Calculated properties

When Ag2PdF4 [P21/c] is calculated with DFT-LDA (remark: doubtful), the hole effective mass (harmonic mean over directions) is 1.751 m_0.

We ran DFT-LDA on the Sb_Si defect (site 5 of 5) in Sn₃Si₅C₆Ge₂ [P1] (1 in 10) (remark: doubtful: the cells may differ in a second way, such as a distortion that only some of them made, so their differences needn't come from the stated change) and found that its density of states N(E) averaged over approximately EF ± 0.4 eV is 0.146 states/eV per atom.

When intermetallic Mg₄Ag₅Zn [P4/mmm] is calculated with PET-OMat-S (machine-learned potential), the bulk modulus is 66 GPa.

When the Al₅As₂Sb₃ (112̄0) surface [R3m] (6.3 Å film) is calculated with HISS, the electron affinity χ is 4.8 eV.

We ran DFT (PBEsol) on intermetallic PdAu₄ [I4/m] and found that its V/N is 17 Å³/atom.

When the Ga_Ca⁰ defect (14-fold site) in intermetallic Ca₅MgGa₂ [Fmmm] (32-atom cell, from the pure elements) is calculated with HSE06 hybrid DFT (remark: doubtful: it includes the strain energy of another functional's geometry), the E_f is 0.1 eV.

We ran HSE06 hybrid DFT on Mg2HgZn2Se5 [I-4m2] and found that its calculated band gap is 1.9 eV.

When Mn substituting for Sn in ilmenite CdSnO3 [R-3] (1 in 8) is calculated with r2SCAN meta-GGA, the total spin magnetic moment of the cell is 3 μB and the maximum spin magnetic moment on a single atom is 2.679 μB.

We ran r2SCAN+rVV10 on the (001) surface of Pd6NiIn5 [Immm] (12.9 Å film) and found that its surface energy σ is 1.1 J/m².

We ran SCAN on the V_O⁰ defect (next to 1 Mn, 1 Sb and 1 Sn) in MnSn₂SbO₈ [Cmmm] (24-atom cell) and found that its density of states N(E) averaged over approximately EF ± 0.4 eV is 0.034 states/eV per atom, its spin polarization around the Fermi energy is 99.68 %, its total spin magnetic moment of the cell is 8 μB and its maximum spin magnetic moment on a single atom is 3.670 μB.

When MnMo₅Ru₂C₄N₄ [P3̄m1] (far pair) is calculated with HSE06 hybrid DFT (remark: doubtful: it includes the strain energy of another functional's geometry), the pair interaction energy (negative = attractive) is 0.265 eV.

We ran DFT (PBEsol) on a neutral C-on-N antisite (site 3 of 3) in Zr8C3N4 [C2/m] (30-atom cell, from the pure elements) and found that its E_f is 2.0 eV.

We ran r2SCAN meta-GGA on a neutral La vacancy (next to 7 Sn) in La4AlSn3 [Pmm2] (32-atom cell, from the pure elements) and found that its E_f is 2.9 eV.

When Sr2IrCdIn [Cm] is calculated with optB88-vdW, the density of states N(E) averaged over approximately EF ± 0.4 eV is 0.627 states/eV per atom.

When Zn substituting for Cu in Ag2CuPTe4 [I-4] (1 in 4) is calculated with HSE06 hybrid DFT (remark: doubtful: a missing or small moment may come from starting with too little spin, or none), the calculated E_gap (HOMO-LUMO) is 0.000 eV.

When Bi substituting for Si in InSiTe3 [P-31m] (16.7% Bi) is calculated with DFT-LDA (remark: doubtful), the total spin magnetic moment of the cell is 0.000 μB and the maximum spin magnetic moment on a single atom is 0.000 μB.